Formula & Symmetry & System & Method & Remark & Result \\
\hline
amorphous In-Ga-Zn-O (In:Ga:Zn = 1:4:1) & - & O atom (neighbours Ga at 1.84 Å (which has 4 O), Zn at 1.98 Å (4 O), Zn at 2.09 Å (4 O), Zn at 2.16 Å (4 O)), defect-free, quenched sample 8 & HSE06 ΔSCF on r2SCAN geometries & not checked against measurements; a learned potential made the glass & core-level O 1s binding-energy shift (relative to its element's mean in the defect-free film) 0.01 eV \\
monoclinic hafnia & P21/c, #14 & pair made of a vacancy on the O sublattice and Hf-site Ca, charge 0, on the O site with 3 Hf at 2.04 to 2.14 Å, atom: O with 2 Hf at 1.97 to 2.06 Å and 1 Ca at 2.19 Å, 2.2 Å from the defect & PBEsol ΔSCF on r2SCAN geometries & such values missed their lab check & core-level O 1s binding-energy shift (relative to the same site in the perfect crystal) -0.63 eV; core-level O 1s binding-energy shift (relative to the mean over O's sites in the perfect crystal) -0.87 eV \\
amorphous In-Zn oxide (In:Zn = 1:1) & - & O atom (neighbours Zn at 1.95 Å (which has 4 O), Zn at 1.99 Å (4 O), In at 2.11 Å (5 O), Zn at 2.21 Å (5 O); 3.24 Å from the defect) at an O vacancy holding one H (charge -1; as H on metal; the missing O was bonded to 1 In and 2 Zn; nearest metals Zn at 1.8 Å, In at 2.4 Å, Zn at 2.4 Å, In at 3.4 Å and Zn at 3.7 Å) & r2SCAN ΔSCF & not checked against measurements; a learned potential made the glass; it may ionize in a larger cell; metals trap two of the electrons, and in HSE06 such forms are almost never as stable as charge +1; without the cell's charged background, about 0.2 eV higher per unit of positive charge & core-level O 1s binding-energy shift (relative to its element's mean in the defect-free film) -0.34 eV \\
a-Al2O3 on a-In3GaZn2O8 & - & O atom (bonded to 3 Al at 1.77 to 1.88 Å; 2.4 Å from the defect's centre; 2.7 Å into the amorphous Al2O3 from the interface) at an O vacancy (charge +2; 3.3 Å into the amorphous Al2O3 from the interface) in a stack & r2SCAN ΔSCF on HSE06 geometries & atoms' shifts narrowly missed their lab check; one small model of the interface; includes a wider rearrangement of the stack & core-level O 1s binding-energy shift (relative to the same atom without the defect) 1.00 eV \\
a-Al2O3 on a-InGa3Zn2O8 & - & O atom (bonded to 3 Al at 1.77 to 1.84 Å; 3.1 Å from the defect's centre; 3.4 Å into the amorphous Al2O3 from the interface) at an O vacancy (charge 0; 1.2 Å into the amorphous Al2O3 from the interface) in a stack & r2SCAN ΔSCF on HSE06 geometries & atoms' shifts narrowly missed their lab check; one small model of the interface; includes a wider rearrangement of the stack; atoms move off their sites & core-level O 1s binding-energy shift (relative to the same atom without the defect) 0.38 eV \\
orthorhombic Hf0.5Zr0.5O2(100) film on an amorphous SiO2 substrate & - & O atom (bonded to 1 H at 1.01 Å, 1 Si at 1.71 Å and 1 Zr at 2.25 Å; bonded to the added H; 0.4 Å into the amorphous SiO2 from the interface) at an O vacancy with added 2 H (charge +4; 0.4 Å into the amorphous SiO2 from the interface) in a stack & HSE06 ΔSCF & atoms' shifts narrowly missed their lab check; one small model of the interface; the alloy is an ordered stand-in; the passivant doesn't stay bonded at the defect & core-level O 1s binding-energy shift (relative to the same atom without the defect) 3.26 eV \\
TiN(001)/a-HfO2/TiN(001) MIM structure & - & O atom (bonded to 3 Hf at 2.04 to 2.13 Å; 2.0 Å from the defect's centre; 3.5 Å into the amorphous HfO2 from the electrode's outer plane) at interstitial H (1.6 Å into the amorphous HfO2 from the electrode's outer plane) in a stack & LAK ΔSCF on r2SCAN geometries & atoms' shifts narrowly missed their lab check; one small model of the interface; the stack has a lower, rebuilt form; includes a wider rearrangement of the stack; atoms move off their sites & core-level O 1s binding-energy shift (relative to the same atom without the defect) -0.09 eV \\
amorphous Ga2O3 & - & O atom (neighbours Ga at 1.92 Å (which has 4 O), Ga at 2.00 Å (4 O), Ga at 2.01 Å (5 O), Ga at 2.34 Å (5 O); 2.07 Å from the defect) at an O vacancy (charge +2; the missing O was bonded to 3 Ga; nearest metals Ga at 1.7 Å, Ga at 2.1 Å, Ga at 2.8 Å, Ga at 3.1 Å and Ga at 3.6 Å) & r2SCAN ΔSCF & not checked against measurements; a learned potential made the glass; includes a lasting rearrangement of the glass; without the cell's charged background, about 0.2 eV higher per unit of positive charge & core-level O 1s binding-energy shift (relative to its element's mean in the defect-free film) 0.93 eV \\
amorphous In-Ga-Zn oxide (In:Ga:Zn = 1:3:6) & - & O atom (of a hydroxyl; neighbours Ga at 1.96 Å (which has 5 O), Zn at 2.00 Å (4 O); H at 0.976 Å; 0.98 Å from the defect) at interstitial H (charge +1; as a hydroxyl; nearest metals Ga at 2.4 Å, Zn at 2.6 Å, Zn at 2.6 Å, Ga at 2.8 Å and Zn at 3.1 Å) & HSE06 ΔSCF on r2SCAN geometries & a learned potential made the glass; without the cell's charged background, about 0.2 eV higher per unit of positive charge & core-level O 1s binding-energy shift (relative to its element's mean in the defect-free film) 1.27 eV \\
a-Ga-Zn-O (cation ratio Ga:Zn = 1:5) & - & O atom (neighbours Zn at 1.96 Å (which has 4 O), Zn at 1.99 Å (3 O), Zn at 2.06 Å (4 O), Zn at 2.10 Å (5 O); 2.49 Å from the defect) at an O vacancy (charge 0; the missing O was bonded to 1 Ga and 2 Zn; nearest metals Zn at 1.6 Å, Zn at 1.6 Å, Ga at 1.6 Å, Zn at 3.2 Å and Zn at 3.4 Å) & HSE06 ΔSCF on r2SCAN geometries & not checked against measurements; a learned potential made the glass & core-level O 1s binding-energy shift (relative to its element's mean in the defect-free film) -0.42 eV \\
silanol-terminated SiO2 (α-cristobalite, (101) face) with 4.9 single ≡Si–OH sites per nm² & - & O atom (in C6H15O6Si; bonded to C and Si; accepting an H bond from O; one of 3 alike) of the adsorbed product of the step O-Si(OEt)3* + O3 → O-Si(OEt)2(OCHMe-OOOH)* (earlier: Si(OEt)4 binds at O-H and loses OEt as EtOH), coverage 0.61 per nm² & PBEsol ΔSCF on r2SCAN+rVV10 geometries & not checked against measurements; the product may have lower forms & core-level O 1s binding-energy shift (relative to O bonded to C and Si in gaseous Si(OEt)4) 0.81 eV \\
a-In-Ga-O (cation ratio In:Ga = 1:2) & - & O atom (of a hydroxyl; neighbours Ga at 1.86 Å (which has 4 O), Ga at 1.88 Å (5 O); H at 0.994 Å; 0.99 Å from the defect) at interstitial H (charge +1; as a hydroxyl; nearest metals Ga at 2.5 Å, Ga at 2.6 Å, Ga at 2.8 Å, Ga at 2.9 Å and In at 3.1 Å) & HSE06 ΔSCF on r2SCAN geometries & a learned potential made the glass; includes a lasting rearrangement of the glass; without the cell's charged background, about 0.2 eV higher per unit of positive charge & core-level O 1s binding-energy shift (relative to its element's mean in the defect-free film) 1.62 eV \\
a-Ga-Zn-O (cation ratio Ga:Zn = 1:1) & - & O atom (of those within 4 Å) whose 1s level changes most at an O vacancy holding one H (charge -1; with two electrons trapped on metals) & HSE06 ΔSCF on r2SCAN geometries & not checked against measurements; a learned potential made the glass; without the cell's charged background, about 0.2 eV higher per unit of positive charge; some sites may ionize in a larger cell; some sites aren't minima in HSE06; some sites include a lasting rearrangement of the glass & core-level O 1s binding-energy shift (relative to its element's mean in the defect-free film, mean over the 7 sites where it's bonded to 1 Ga and 2 Zn) -0.55 eV \\
amorphous In-Ga-Zn-O (In:Ga:Zn = 3:2:1) & - & O atom (neighbours Ga at 1.81 Å (which has 4 O), In at 2.07 Å (5 O), In at 2.13 Å (6 O); 3.73 Å from the defect) at an O vacancy (charge 0; the missing O was bonded to 2 In, 1 Ga and 1 Zn; nearest metals Ga at 1.5 Å, In at 2.1 Å, In at 2.6 Å, Zn at 2.9 Å and Zn at 3.0 Å) & r2SCAN ΔSCF & not checked against measurements; a learned potential made the glass & core-level O 1s binding-energy shift (relative to its element's mean in the defect-free film) -0.18 eV \\
bare Pt(111) & - & O atom (bonded to H and C, and to Pt of the surface) of intact adsorbed MeOH, coverage 0.94 per nm² & r2SCAN ΔSCF on r2SCAN+rVV10 geometries & not checked against measurements & core-level O 1s binding-energy shift (relative to O bonded to H and C in gaseous MeOH, after adding the adsorbate-free surface's work function) -0.80 eV; initial-state part of the O 1s shift (relative to O bonded to H and C in gaseous MeOH, after adding the adsorbate-free surface's work function) 2.73 eV; final-state (screening) part of the O 1s shift (relative to O bonded to H and C in gaseous MeOH, after adding the adsorbate-free surface's work function) -3.53 eV \\
amorphous Al2O3 on amorphous InGaZn4O7 & - & O atom (bonded to 2 Al at 1.77 to 1.82 Å and 1 In at 2.32 Å; bonded to the added In; 1.8 Å into the amorphous Al2O3 from the interface) at In on Al's site (charge 0; 2.1 Å into the amorphous Al2O3 from the interface) in a stack & r2SCAN ΔSCF on HSE06 geometries & atoms' shifts narrowly missed their lab check; one small model of the interface & core-level O 1s binding-energy shift (relative to the same atom without the defect) 0.40 eV \\